First-principles data

With DFT (PBEsol), we obtain for NaCl-type MgTe a calculated electronic band gap of 0.45 eV. Experimentally, MgTe (phase not stated) has a band gap of 3.49 eV.